{"compound": "ScAlP2", "space_group": "No. 122", "method": "r²SCANh", "mean atomic volume [Å3/atom]": 23.1}